Simulation summary

rev-vdW-DF2 run on α-cristobalite SiO2(101) surface with 4.9 single silanol groups per nm², band of the umbrella of CH3 bonded to C (3 modes per cell) at the reacting site after the step O-HfCl3* + tBuOH → O-HfCl2(OtBu)* + HCl (earlier: HfCl4 binds at O-H and loses Cl as HCl), 1.6 nm² cell (remark: not checked against measurements; the product may have lower forms) finished: surface-normal component of the infrared intensity per cell = 13 km/mol
DFT-PBEsol run on NH2/NH-terminated β-Si3N4(0001) (6.0 NH2 nm⁻², 6.0 NH nm⁻²), band of the N-H stretch of hydrogen-bonded NH2 bonded to Si (the lower in wavenumber of 2 such; one mode per cell) at the reacting site before the step N-H* + N-Hf(NH2)3* → (N)2Hf(NH2)2* + NH3 (earlier: HfCl4 binds at N-H and loses Cl as HCl, then NH3 replaces the grafted group's Cl with NH2, releasing HCl (three times)), 1.5 nm² cell (remark: not checked against measurements) finished: surface-normal component of the infrared intensity per cell = 37 km/mol
rev-vdW-DF2 run on hydroxylated α-Al2O3(0001), with 15.3 bridging OH per nm², band of the Al-O stretch of OH bonded to two Al (one mode per cell) at the reacting site before the step O-HfCl3* + H2O → O-HfCl2(OH)* + HCl (earlier: HfCl4 binds at O-H and loses Cl as HCl), 1.4 nm² cell (remark: not checked against measurements; less sure, as it couples to atoms that were held) finished: surface-normal component of the infrared intensity per cell = 4.9 km/mol
r²SCAN+rVV10 run on amorphous InGaZnO4 with 6.9 OH per nm², band of the symmetric C-H stretch of CH2 bonded to C and N (2 modes per cell) at the reacting site before the step O-H* + O-SiH2(NEt2)* → (O)2SiH2* + HNEt2 (earlier: SiH2(NEt2)2 binds at O-H and loses NEt2 as HNEt2), 1.2 nm² cell (remark: not checked against measurements; one small patch, and a learned potential made the glass) finished: surface-normal component of the infrared intensity per cell = 28 km/mol
DFT-PBEsol run on Si(100)-2×1 saturated with one OH and one H per dimer (OH groups aligned on one side of the row), band of the antisymmetric Hf-Cl stretch of Cl bonded to Hf (one mode per cell) at the reacting site after the step O-H* + O-HfCl3* → (O)2HfCl2* + HCl (earlier: HfCl4 binds at O-H and loses Cl as HCl), 1.2 nm² cell (remark: not checked against measurements; the product may have lower forms; rough, from few k-points) finished: IIR per cell (in-plane, x + y) = 32 km/mol